1. H/Mo(110) at a coverage of 28.6 atoms/nm², recoil ejection of H from the surface, outermost H atom with 1 H-Mo bond to the surface, 2.838 eV recoil along the outward surface normal, 0.84 nm² cell, 0 K, single trajectory: r²SCAN molecular dynamics peak magnitude of the restoring force acting on the H recoil 2.48 eV/Å, upward displacement of the H atom at maximum force 0.62 Å, emission angle with respect to the normal at the moment the hydrogen escapes the surface 37 degrees, kinetic energy of H parallel to the surface at the moment of escape 0.05 eV, instantaneous kinetic energy of the substrate atoms as the H breaks clear 0.08 eV, greatest atomic displacement in the substrate at the instant the recoiling H escapes 0.93 Å